compound, space group, method, compression modulus [GPa], experiment
CaMgAu2, P4/mmm, PET-OMAD-S (machine-learned potential), 66, -
Y2SnC, P63/mmc, PBEsol, 84, -
Pt6In8Si, R-3, PBEsol, 131, -
sulfur, P3221, r2SCAN+D3(BJ), 16, S (Fddd): bulk modulus 7.61 GPa (298 K)
HfTi3Pt18In2, I4mm, PET-OMAD-S (machine-learned potential), 225, -
TiCu2Ni3, Imm2, SevenNet-l3i5 (machine-learned potential), 205, -
VRh5, Cmmm, PBEsol, 287, -
YSc2In3Te6, C2/m, PET-OMAD-S (machine-learned potential), 33, -